DFT results

Crystal; Theory; Remark; Result
amorphous Te₀.₅₈Ge₀.₃₂Sb₀.₁; r2SCAN+rVV10; a learned potential made the glass; "mass density 5.600 g/cm^3; Young's modulus of elasticity 24.7 GPa; CN_avg 2.82; mean bond distance 2.761 angstrom; formation energy per atom (E_form) 0.0413 eV per atom"
amorphous Ge30Zn29Sn24Si17 oxide; r2SCAN+rVV10; a learned potential made the glass; "mass density 4.828 g/cm^3; Young's modulus of elasticity 86.3 GPa; mean coordination of the cations 4.65; mean bond distance 1.905 angstrom; formation energy per atom (E_form) -1.91 eV per atom"
melt-quenched amorphous SrO/Ta2O5-doped ZrO2 (10.5 mol% SrO and 5.3 mol% Ta2O5); r2SCAN+rVV10; a learned potential made the glass; "mass density 5.645 g/cm^3; Young's modulus of elasticity 119 GPa; mean coordination of the cations 6.49; mean bond distance 2.170 angstrom; formation energy per atom (E_form) -3.57 eV per atom"
amorphous silicon tantalum yttrium oxynitride (Ta/(Si+Ta+Y) = 0.45, Y/(Si+Ta+Y) = 0.06, N/(N+O) = 0.06); a learned potential; -; "mass density 4.693 g/cm^3; atomic number density 65.85 atoms/nm³; average cation CN 4.726"